DFT results

With PBEsol, we obtain for hexagonal SrNi2Ge (11-24) in P63/mmc, No. 194 (treated as non-magnetic) a work function φ of 3.41 eV.
With r2SCAN, we obtain for cubic Ta3Al2N (310) in P4132, No. 213 a work function φ of 4.14 eV.
With r2SCAN, we obtain for the (11-2) surface of LaNi3PdGa in P2/m (no spin) a work function φ of 3.89 eV.
With r2SCAN, we obtain for the (100) surface of Cr2Ir in Fd-3m (no spin) a work function φ of 4.00 eV.